First-principles data

ZrB₂/diamond(110) by r2SCAN → interfacial energy 4.95 J/m²
Ba/GaSb(110) by r2SCAN → interfacial energy -2.33 J/m²
Sc₂Sb/Si(110) by r2SCAN → interfacial energy 0.24 J/m²
Nb₃Pt/GaP(110) by r2SCAN → interfacial energy 0.71 J/m²